First-principles data

crystal; symmetry; method; remark; enthalpy of formation [eV atom⁻¹]
CaVF5; Immm; DFT-PBEsol; "not the ground state; doubtful: it relaxed to a cell whose proportions differ from the given one's by over 8%"; -3.29